Calculated properties

* Y3PtAl3Ge2 (space group P-62m, no. 189): DFT (LDA) (remark: doubtful: it includes the strain energy of another functional's geometry) heat of formation -0.98 eV per atom
* BC2V6 (space group R-3): SCAN (remark: doubtful: it includes the strain energy of another functional's geometry) heat of formation -0.46 eV per atom
* CoPt2Cu (space group I4/mmm, no. 139): DFT (r2SCAN) heat of formation -0.14 eV per atom
* Ba2SrMg (space group P4mm, no. 99): hybrid DFT (HSE06) (remark: doubtful: it includes the strain energy of another functional's geometry) heat of formation -0.01 eV per atom
* Nb2Mn3Ge (space group R-3m, no. 166): SOGGA heat of formation -0.34 eV per atom
* InSnSe3 (space group P-31m, no. 162): DFT (LDA) (remark: doubtful: it includes the strain energy of another functional's geometry) heat of formation -0.33 eV per atom
* ordered Hf2.5Ti1.5Ru (space group P1, no. 1): OFR2 (remark: doubtful: it includes the strain energy of another functional's geometry) heat of formation -0.26 eV per atom
* ordered PbS0.2Se0.8 (space group Immm, no. 71): DFT (r2SCAN) heat of formation -0.68 eV per atom
* Ta2CSb2 (space group R-3m, no. 166), sheet, 1L: r²SCAN+D3(BJ) heat of formation -0.29 eV per atom
* Y6Co3PdAu2C3 (space group C2/m, no. 12): PET-OMat-S (machine-learned potential) heat of formation -0.61 eV per atom
* Pt2Ga2Al (space group P-3m1): hybrid DFT (HSE06) (remark: doubtful: it includes the strain energy of another functional's geometry) heat of formation -0.90 eV per atom
* Zr2Ti2C3 (space group C2/m, no. 12): MS-B86bl (remark: doubtful: it includes the strain energy of another functional's geometry) heat of formation -0.87 eV per atom
* AgSbF6 (space group Fm-3m, no. 225): rSCAN (remark: doubtful: it includes the strain energy of another functional's geometry) heat of formation -2.24 eV per atom
* CsTl4I5 (space group Immm): DFT (PBEsol) heat of formation -0.92 eV per atom
* Hf3TiPt6Ni6 (space group Fmm2, no. 42): DFT (PBEsol) heat of formation -0.83 eV per atom
* TiV3Ru8Ni4 (space group I4/mmm, no. 139): PET-OMat-S (machine-learned potential) heat of formation -0.20 eV per atom
* ordered Hf0.5Zr1.5Al (space group P-3m1, no. 164): DFT (PBEsol) heat of formation -0.35 eV per atom
* Pd2Ge3 (space group Pnma, no. 62): PET-OMat-S (machine-learned potential) heat of formation -0.30 eV per atom
* HfMoZr6O16 (space group I222): DFT (r2SCAN) heat of formation -3.52 eV per atom
* Hf5VAg4 (space group Cmmm, no. 65): MACE-MPA-0 (machine-learned potential) heat of formation 0.00 eV per atom
* ordered Mo0.5W0.5O3 (space group P4mm, no. 99): DFT (PBEsol) heat of formation -2.10 eV per atom
* Sc2MnMoO6 (space group R3, no. 146): DFT (PBEsol) (remark: doubtful) heat of formation -2.61 eV per atom
* Sc5CoAg4 (space group P4/mmm): MACE-MPA-0 (machine-learned potential) heat of formation -0.29 eV per atom
* CeNi2Si2 (space group I4/mmm, no. 139): hybrid DFT (HSE06) (remark: doubtful: it includes the strain energy of another functional's geometry) heat of formation -0.87 eV per atom